Calculated properties

## amorphous InGaZnO4 of low density (5.53 g/cm³), Zn atom (bonded to 5 O; 3.07 Å from the defect) at interstitial H (charge -1; as a hydroxyl; nearest metals Zn at 2.3 Å, Zn at 2.4 Å, Ga at 3.0 Å, In at 3.0 Å and Zn at 3.0 Å)
r²SCAN results
remark: not checked against measurements; a learned potential made the glass; metals trap two of the electrons, and in HSE06 such forms are almost never as stable as charge +1; includes a lasting rearrangement of the glass; without the cell's charged background, about 0.2 eV higher per unit of positive charge; with the core hole its sign may differ
initial-state Zn 1s binding-energy shift (relative to its element's mean in the defect-free film): -0.21 eV
initial-state Zn 1s binding-energy shift (relative to the same atom without the defect): -0.34 eV